With r²SCAN, we obtain for Ni3Sn2Bi2 (C2/m) a volume of 19.3 Å³ per atom.
With PBEsol, we obtain for InGaAsSb (R3m) a volume of 28.6 Å³ per atom.